Calculated properties

| Crystal | Space group | System | Functional | Result |
|---|---|---|---|---|
| monoclinic CaCdVO3Te | P2_1 | - | r²SCAN+rVV10 | E_f -2.3 eV per atom |
| LiB2C5N | Pnma | - | DFT-r2SCAN | ρ 2.14 g/cm^3; energy relative to the most stable decomposition products 86 meV per atom; E_coh 6.68 eV per atom |
| tetragonal MgCdZn2O4 | I-42m | - | DFT-r2SCAN | E_f -1.8 eV per atom |
| tetragonal AlSbO3 | P4/nmm | - | r²SCAN+rVV10 | ρ 5.44 g/cm^3; E_coh 5.29 eV per atom |
| tetragonal Sr3ScInSb4 | P-4m2 | - | DFT-r2SCAN | E_f -0.8 eV per atom |
| orthorhombic CaCrMoO4 | Pmmn | - | r²SCAN+U | V/N 13 Å³/atom |
| trigonal LiTi2Fe2Rh4Ge3 | P-3m1 | - | DFT-PBEsol | V/N 13 Å³/atom |
| tetragonal Li2BaI4 | I422 | - | DFT-r2SCAN | bulk modulus K 19 GPa |
| monoclinic C5H4 | P2_1/m | (101) slab | r²SCAN+rVV10 | E_surf 0.2 J/m2 |
| Ta2RuAu | P4/mmm | - | DFT-r2SCAN | V/N 17 Å³/atom |
| Y2Fe3CoGe4 | P-4m2 | double counting: fixed, bands: r2scan, kelvin: 600 | r²SCAN+DMFT at 600 K with a fixed double counting, paramagnetic | DMFT gap in the paramagnetic phase 0.0 eV; largest long-lived local moment along one axis in paramagnetic DMFT 1.49 μB; max. local √⟨m_z²⟩ (DMFT) 2.19 μB |
| orthorhombic GeTeS4 | Pbca | - | r²SCAN+rVV10 | ρ 3.71 g/cm^3; energy relative to the most stable decomposition products 35 meV per atom; E_coh 3.31 eV per atom |
| monoclinic BiNi2TiO6 | C2/m | - | r²SCAN+U+rVV10 | E_f -1.5 eV per atom |
| monoclinic Ca2Bi2O2Se3 | C2/m | - | DD-r²SCANH with spin-orbit coupling | calculated energy gap 1.1 eV |
| tetragonal Bi2FeO5 | I4_1/a | - | r²SCAN+U+rVV10 | net magnetic moment μ 0.0 μB/atom |
| tetragonal LiMnSi | P4/nmm | - | DFT-r2SCAN | V/N 16 Å³/atom |